First-principles data

Sr2Mg2HfScAu4 (C222), on the lattice of Sr2Mg2HfScPt4 by GGA-PBEsol -> softest optical mode frequency at q = 0 (negative if unstable) 51.30 cm⁻¹
Ga2Al2B3P7 (Imm2) by SevenNet-0 (machine-learned potential) -> softest optical mode frequency at q = 0 (negative if unstable) 58.93 cm⁻¹
GeSbF5 (C2/c) by GGA-PBEsol -> softest optical mode frequency at q = 0 (negative if unstable) -237.8 cm⁻¹, average electronic part of the relative permittivity 3.364, long-wavelength index of refraction (isotropic average) 1.834
TiSnTe4 (P3m1), on the lattice of ZrSnTe4 by rVV10 -> softest optical mode frequency at q = 0 (negative if unstable) 10.44 cm⁻¹
Li2MgCdBiSb (Pmm2), +1.8% shear strain between [001] and [100] by GGA-PBEsol -> softest optical mode frequency at q = 0 (negative if unstable) 44.75 cm⁻¹
HfTiNbSn (P4mm) by GGA-PBEsol -> softest optical mode frequency at q = 0 (negative if unstable) 126.4 cm⁻¹
Ca3In2Al (P4/mmm) by PET-MAD-S 1.6 (machine-learned potential) -> softest optical mode frequency at q = 0 (negative if unstable) 69.93 cm⁻¹
AlB2-type calcium disilicide (P6/mmm) by r²SCAN -> softest optical mode frequency at q = 0 (negative if unstable) -62.39 cm⁻¹